Computed values

With DFT (r2SCAN), we obtain for Tb6Co2Ga [Immm, no. 71] a formation energy of -0.2 eV/atom.
Calculations on MnAu5Al [P4/mmm, no. 123] with DFT (r2SCAN) yield a formation energy of -0.3 eV/atom.